Task: estimate the r2SCAN+rVV10 on rescaled rev-vdW-DF2 geometries result for the Si-terminated IrSi(011) surface with one Si atom at 1.5 Å depth replaced by Ga (axes b < a < c) (remark: the same calculation in rev-vdW-DF2 missed its lab check on pure metals).
Answer: substitution energy of Ga for Si (Ga referenced to gas-phase GaH3 minus 3/2 H2, Si to solid Si) -0.61 eV and impurity segregation energy, E(this site) − E(same site type 4.5 Å deep) 0.00 eV

Q: What does rev-vdW-DF2 give for B in place of one Sc atom 2.6 Å below the Sc-terminated ScSi(010) surface (axes c < a < b, B relaxes off the site) (remark: this method missed its lab check on pure metals; metastable, as a structure with a displaced host atom lies over 1 eV lower)?
A: The substitution energy of B for Sc (B referenced to gas-phase BH3 minus 3/2 H2, Sc to solid Sc) is 3.16 eV.

Q: What does r2SCAN+rVV10 on rescaled rev-vdW-DF2 geometries give for the C_Pd defect 4.5 Å below the Pd(111) surface (C relaxes off the site) (remark: the same calculation in rev-vdW-DF2 missed its lab check on pure metals)?
A: The C-on-Pd formation energy E_form (chemical potentials: gas-phase CH4 − 2 H2 for C, elemental solid for Pd) is 2.79 eV.

Task: estimate the RPBE on rescaled rev-vdW-DF2 geometries result for Ge in place of one Mo atom 2.1 Å below the Mo(110) surface (remark: the same calculation in rev-vdW-DF2 missed its lab check on pure metals; run without spin, though it may be magnetic).
Answer: reaction energy ΔE for host + Ge(s) → Ge-substituted host + Mo(s) 0.29 eV and impurity segregation energy, E(this site) − E(same site type 4.4 Å deep) 0.17 eV

Task: estimate the r2SCAN+rVV10 on rescaled rev-vdW-DF2 geometries result for Ni-terminated δ-Ni2Si(100) with C substituted for one Ni atom 4.4 Å below the surface (axes b < a < c, C relaxes off the site) (remark: the same calculation in rev-vdW-DF2 missed its lab check on pure metals; the clean slab may be magnetic).
Answer: substitution energy E_sub with μ_C = E(CH4) − 2 E(H2) in the gas phase and μ_Ni from FM bulk Ni 5.09 eV

Task: estimate the BEEF-vdW on rescaled rev-vdW-DF2 geometries result for Nb_Al in Al3Sc(111) (Al/Sc-terminated, site depth 2.5 Å) (remark: the same calculation in rev-vdW-DF2 missed its lab check on pure metals).
Answer: reaction energy ΔE for host + Nb(s) → Nb-substituted host + Al(s) 1.00 eV and impurity segregation energy, E(this site) − E(same site type 4.9 Å deep) -0.14 eV

Q: What does RPBE on rescaled rev-vdW-DF2 geometries give for Pt in place of one Ru atom 4.6 Å below the Ru(10-10) surface (remark: the same calculation in rev-vdW-DF2 missed its lab check on pure metals)?
A: The reaction energy ΔE for host + Pt(s) → Pt-substituted host + Ru(s) is -0.07 eV.

Task: estimate the RPBE on rescaled rev-vdW-DF2 geometries result for O in place of one Ir atom 2.2 Å below the stepped Ir(211) surface (O relaxes off the site) (remark: the same calculation in rev-vdW-DF2 missed its lab check on pure metals; metastable, as the impurity lies over 1 eV lower away from the site).
Answer: ΔE for host + H2O(g) → host with O replacing one Ir + H2(g) + Ir(s) 3.81 eV and impurity segregation energy, E(this site) − E(same site type 4.6 Å deep) -0.59 eV

Task: estimate the BEEF-vdW on rescaled rev-vdW-DF2 geometries result for the W_Cu defect 3.7 Å below the Cu(110) surface (remark: the same calculation in rev-vdW-DF2 missed its lab check on pure metals).
Answer: reaction energy ΔE for host + W(s) → W-substituted host + Cu(s) 2.16 eV

Q: What does r2SCAN+rVV10 on rescaled rev-vdW-DF2 geometries give for substitutional Hf at a top-layer Si site of the Si-terminated PtSi(011) surface (axes b < a < c) (remark: the same calculation in rev-vdW-DF2 missed its lab check on pure metals)?
A: The reaction energy ΔE for host + Hf(s) → Hf-substituted host + Si(s) is 0.25 eV and the impurity segregation energy, E(this site) − E(same site type 5.1 Å deep) is 0.12 eV.

Q: What does BEEF-vdW on rescaled rev-vdW-DF2 geometries give for substitutional Ti at a top-layer Al site of the Al-terminated RuAl(100) surface (remark: the same calculation in rev-vdW-DF2 missed its lab check on pure metals)?
A: The reaction energy ΔE for host + Ti(s) → Ti-substituted host + Al(s) is -0.18 eV and the impurity segregation energy, E(this site) − E(same site type 5.8 Å deep) is 0.39 eV.

Task: estimate the BEEF-vdW on rescaled rev-vdW-DF2 geometries result for one Ga atom filling a single Si vacancy in the uppermost plane of the Ni/Si-terminated NiSi (111) facet (axes b < a < c) (remark: the same calculation in rev-vdW-DF2 missed its lab check on pure metals).
Answer: substitution energy of Ga for Si (Ga referenced to gas-phase GaH3 minus 3/2 H2, Si to solid Si) -1.55 eV and impurity segregation energy, E(this site) − E(same site type 4.9 Å deep) -0.43 eV

Q: What does r2SCAN give for Rh_Ta in a-Ir45Ta55 (mean over sites) (remark: not checked against measurements; a learned potential made the glass; only 2 sites gave a value)?
A: The E_sub with μ_Rh and μ_Ta set to the bulk elements is -0.39 eV.

Q: What does rev-vdW-DF2 give for W substituting for one Co atom at a depth of 0.2 Å in Al/Co-terminated CoAl(110) (remark: this method missed its lab check on pure metals)?
A: The ΔE for host + W(s) → host with W replacing one Co + Co(s, ferromagnetic) is 2.15 eV and the impurity segregation energy, E(this site) − E(same site type 4.1 Å deep) is -0.90 eV.

Q: What does r2SCAN+rVV10 on rescaled rev-vdW-DF2 geometries give for N in place of one Si atom 5.4 Å below the Si-terminated C49-TiSi2(021) surface (axes a < c < b, N relaxes off the site) (remark: the same calculation in rev-vdW-DF2 missed its lab check on pure metals; the real surface would probably be partly covered by its own adatoms)?
A: The substitution energy of N for Si (N referenced to gas-phase NH3 minus 3/2 H2, Si to solid Si) is 2.39 eV.

Q: What does BEEF-vdW on rescaled rev-vdW-DF2 geometries give for N in place of one Mo atom 2.4 Å below the Si-terminated hexagonal MoSi2(10-11) surface (N relaxes off the site) (remark: the same calculation in rev-vdW-DF2 missed its lab check on pure metals; metastable, as the impurity lies lower away from the site)?
A: The substitution energy of N for Mo (N referenced to gas-phase NH3 minus 3/2 H2, Mo to solid Mo) is 3.39 eV and the impurity segregation energy, E(this site) − E(same site type 4.6 Å deep) is -1.29 eV.